Formula  System  Theory  Remark  Activation barrier (from the adsorbed state) [eV]  Transition-state energy (relative to the separated reactants) [eV]
a-SiO$_{2}$ with a surface OH coverage of 4.1 per nm²  reaction O-H* + Si2Cl6 → O-SiCl3* + SiHCl3, 1.45 nm² cell  rev-vdW-DF2//r2SCAN+rVV10  r2SCAN+rVV10 missed its lab check on barriers; a lower path may exist; one patch of a glass that a learned potential made; the slab has a lower form  1.63  0.93